Task: estimate the ωB97M-V/SMD//B3LYP-D4 result for HCl-mediated Ge–O bond scission in the SiGe model cluster GeH$_2$(SiH$_3$)-OH in water (associative mechanism, 3 additional explicit waters, preformed etchant complex at 1 mol/L) (remark: this method missed its lab check).
Answer: Gibbs free energy barrier at 25 °C (largest rise from the reactants or any preceding minimum) 23.6 kJ mol⁻¹ and log10 of the Eyring rate constant per bond (s⁻¹) at 25 °C and 1 M preassociated etchant 8.7

Q: What does r²SCAN+rVV10 give for the reaction O-H* + HfCl4 → O-HfCl3* + HCl on a-SiO$_2$ slab with 4.1 surface OH per nm² (1.45 nm² of surface per supercell) (remark: one patch of a glass that a learned potential made; the slab has a lower form)?
A: The partial charge of the reacting O atom at the transition state from Bader analysis is -1.49 e, the partial charge of the reacting H atom at the transition state from Bader analysis is 0.47 e, the partial charge of the reacting Hf atom at the transition state from Bader analysis is 2.55 e and the partial charge of the reacting Cl atom at the transition state from Bader analysis is -0.52 e.

Q: What does a collision-limit estimate on r²SCAN-D4//PBE0-D3(BJ) with Lindemann falloff give for the gas-phase reaction Al(acac)Cl2 → Al(acac)Cl + Cl (acac: acetylacetonate) (remark: not checked against measurements)?
A: The log10(k$_{max}$ / s⁻¹) at 300 °C in 100 Pa N$_2$, with k$_{max}$ an upper bound on the rate constant is -30.0.

Task: estimate the HSE06 ΔSCF on r²SCAN+rVV10 geometries result for a Cl atom (bonded to Mo) of intact adsorbed MoO2Cl2 on Ge(100)-p(2×2) (clean, buckled dimers) (surface coverage 0.78 nm⁻²) (remark: its lab check passed, but had no case like this; less sure, as electrons probably drifted into a level that the hole pulls down).
Answer: Cl 2p3/2 binding energy (referenced to the vacuum level of the adsorbate-free surface, calibrated to one measured line) 203.24 eV

Task: estimate the GGA-PBEsol result for ZrSi2-type HfSi$_2$ (remark: not checked against measurements).
Answer: electron-phonon coupling constant λ 0.223, electron–phonon transport coupling parameter λ$_{tr}$ for current along a 0.219, λ$_{tr}$ along the b axis 0.223, λ$_{tr}$,c 0.216 and logarithmic mean phonon energy, ω$_{log}$ 23.8 meV

Q: What does harmonic transition-state theory on r²SCAN+rVV10//rev-vdW-DF2 give for the dissociation of adsorbed CH$_3$CH$_2$C(C)O into adsorbed CH$_3$CHC(C)O and H on Mo(321) (remark: the same calculation in rev-vdW-DF2 missed its lab check on barriers)?
A: The log10(k$_f$/s⁻¹) at 200 °C is 8.6, the log10(k$_f$/s⁻¹) at 300 °C is 9.3, the log10(k$_f$/s⁻¹) at 400 °C is 9.9 and the log₁₀(k_−1/s⁻¹), reverse step, per site with θ = 1 for each reacting adsorbate, T = 300 °C is 5.9.

Q: What does r²SCAN+rVV10//rev-vdW-DF2 give for Ti(cyclo[CCHCHCHCHCH])(C6H6) adsorbed on Al-terminated Al3Ti(110) (remark: the same calculation in rev-vdW-DF2 missed its lab check)?
A: The formation energy with Ti(s), CH$_4$(g) and H$_2$(g) as reference states is 13.25 eV.

Task: estimate the r²SCAN result for Yb-doped wurtzite AlN with Yb on 4.17% of cation sites (fully relaxed, single Al$_{46}$Yb$_2$N$_{48}$ SQS, single domain) (remark: not checked against measurements).
Answer: piezoelectric modulus e$_{33}$ 1.54 C m⁻², piezoelectric modulus e$_{31}$ -0.60 C m⁻², piezoelectric modulus e$_{15}$ -0.31 C m⁻² and effective piezoelectric stress coefficient e$_{31}$,f of a clamped film -1.07 C m⁻²

Q: What does RPBE give for CSL Σ3 asymmetric tilt grain boundary (7 7 $\bar{1}$1)/($\bar{5}$ $\bar{5}$ 13), common axis [1$\bar{1}$0], in fcc iridium (remark: the same calculation in r2SCAN missed its lab check)?
A: The grain boundary energy is 1.178 J/m².

Task: estimate the r²SCAN+rVV10//rev-vdW-DF2 result for the dissociation step *CCC → *C2 + *C on the (100) facet of CoSi terminated by both Co and Si (remark: not checked against measurements; the surface itself rearranges; the slab's lower magnetic state isn't used).
Answer: Δ$_r$E for separately adsorbed species 0.68 eV

Q: What does r²SCAN+rVV10 give for a free-standing (111) slab of polar orthorhombic (Pca21) HfO$_2$ with 5 cation layers (polarization along c, fluorine substituted for oxygen 2:1 on both surfaces, 2 O replaced per surface per 45 Å² cell) (remark: not checked against measurements; it may have no barrier to the lower form; only metastable)?
A: The average bond length of 4-fold coordinated O at the negative polar surface is 2.18 angstrom and the ⟨q$_{Bader}$⟩ of O bound to 4 cations at the P− face is -1.34 e.

Task: estimate the transition-state theory on PBE0-D3(BJ) result for the gas-phase reaction LaEt3 → LaHEt2 + C2H4 (remark: not checked against measurements; the saddle lies below the separated products).
Answer: common logarithm of the unimolecular rate coefficient in the high-pressure limit (s⁻¹), 200 °C 3.2, common logarithm of the unimolecular rate coefficient in the high-pressure limit (s⁻¹), 300 °C 5.0 and common logarithm of the unimolecular rate coefficient in the high-pressure limit (s⁻¹), 400 °C 6.3